According to r2SCAN+rVV10, a Hf atom (bonded to 4 Cl, and to 3 Pd of the surface) of intact adsorbed HfCl4 on bare Pd(111) (coverage 0.95 per nm²) has a Hf-Cl bond length (min) of 2.35 Å, a longest Hf–Cl bond of 2.47 Å, a distance from adsorbate Hf to the bonded surface Pd atom of 2.78 Å and a height above the topmost non-hydrogen atom of the adsorbate-free surface of 2.3 Å.